Simulation summary

With r2SCAN+rVV10, we obtain for the Ba3V2O8(01-12)/Bi2SiO5(100) interface a minimum atom–atom distance between film and substrate of 2.20 angstrom and an interfacial dipole of -0.935 eV.

Calculations on the BeS(110)/KBr(100) interface with r2SCAN+rVV10 yield a work of separation of 0.240 J m-2, a minimum atom–atom distance between film and substrate of 2.33 angstrom and an interfacial dipole of 1.34 eV.